1. Σ67 (337)[1-10] symmetric tilt grain boundary in fluorite CoSi2: r2SCAN meta-GGA (remark: a lower structure may exist; may depend on the cell's size) closest Co-Co approach 2.45 Å, nearest-neighbour Co–Si spacing (minimum) 2.18 Å, closest Si-Si approach 2.25 Å